Computed values

PBEsol run on kesterite Cu2GeMnS4 finished: bulk modulus = 82 GPa
MACE-MPA-0 (machine-learned potential) run on rhombohedral As2Ga2In5Sb5 (#160) finished: bulk modulus = 45 GPa
PBEsol run on Cd2SnSiBi4 (I-42m) finished: bulk modulus = 39 GPa
HSE06 run on orthorhombic CuMoRhW (#47) finished: bulk modulus = 268 GPa
PBEsol run on KRuSe2 (R3m) finished: bulk modulus = 59 GPa
HSE12 run on rhombohedral LiSTeY (#166) finished: bulk modulus = 50 GPa
PET-OMAD-S (machine-learned potential) run on Cd2SnPbBi4 (I-4) finished: bulk modulus = 34 GPa
PBEsol run on monoclinic AsCa4Li2Na2P2Sb (#6) finished: bulk modulus = 37 GPa
PBEsol run on monoclinic Mg4N6NbTa (#8) finished: bulk modulus = 115 GPa
MACE-MPA-0 (machine-learned potential) run on CaLaRuCu (Amm2) finished: bulk modulus = 50 GPa
PET-OMAD-S (machine-learned potential) run on monoclinic NOV (#14) finished: bulk modulus = 247 GPa
HSE06 run on MoIr5 (Cmmm) finished: bulk modulus = 380 GPa